Computed values

Formula & Space group & System & Theory & Remark & Result \\
\hline
IrSbS & Pbca, #61 & Br dopant on a S site & r2SCAN with HSE06 band edges & further charges may be stable & number of unpaired electrons in the +1 charge state 0.00; number of unpaired electrons in the 0 charge state 1 \\
zinc-blende InP & - & migration of the Cr interstitial, +1 charge state, unpaired electrons: 5 & DFT-r2SCAN & - & 3D migration energy barrier E$_{m}$ 0.78 eV \\